DFT results

When the gas-phase Ru(CH3)F4 + Al(CH3)3 ligand-exchange product complex before dissociation into Ru(CH3)2F3 and Al(CH3)2F (quartet state) is calculated with ωB97X-D3(BJ), the Al-F distance (bond that the reaction forms) is 1.68 Å and the Al-F Mayer bond order (bond that the reaction forms) is 0.93. When intact adsorbed SiMe3(OH) on amorphous SiO2 with 4.1 OH per nm² (coverage 0.69 per nm²) is calculated with r2SCAN on r2SCAN+rVV10 geometries (remark: one small patch, and a learned potential made the glass; the surface is metastable, as it has a lower form), the shift of the vacuum level by the adsorbate (relative to the adsorbate-free surface) is -0.10 eV.